Simulation summary

GaN, Ru substitutional on Ga, spin-1/2 center with charge 0, near-Cs symmetry | HSE06 | sum of Ga atomic spin populations: 0.07 electrons | sum of N atomic spin populations: 0.23 electrons | sum of Ru atomic spin populations: 0.70 electrons